DFT results

Compound, Symmetry, Case, Theory, Magnetic moment per atom [μ_B/atom]
Mn3Co3GaGe, P4mm, -, DFT-PBE, 1.20
Co4Al3Fe, P4/mmm, "+3% biaxial strain in the (100) plane, other dimensions held", DFT (LDA), 0.66
nickel titanium vanadium germanide Ni₄Ti₂V₂Ge₇, "I4/mmm, No. 139", -, DFT-PBE, 0.09
NdOCl, "Cmme, No. 67", -2% uniaxial strain along [100], DFT-PBE, 0.00